Simulation summary

At the r2SCAN+rVV10 level, the reaction Ru(tmm)(CO)3 → C7H5O3Ru* + H* (by C-H scission; Ru(tmm)(CO)3 = tricarbonyl(trimethylenemethane)ruthenium) at a full inhibitor layer of (dimethylamino)trimethylsilane (bound by SiMe3(NMe2) → SiC5H14N* + ½ H2; 2.0 per nm²) on bare Rh(111) (0.99 nm² cell) (remark: r2SCAN+rVV10's magnetism here may be an artefact) shows a Bader charge of the reacting Rh atom at the transition state of 0.08 e, a Bader charge of the reacting C atom at the transition state of -0.19 e and a Bader charge of the reacting H atom at the transition state of -0.01 e.